formula	symmetry	functional	volume per atom [A^3/atom]
CsF2	#139	LDA	19.0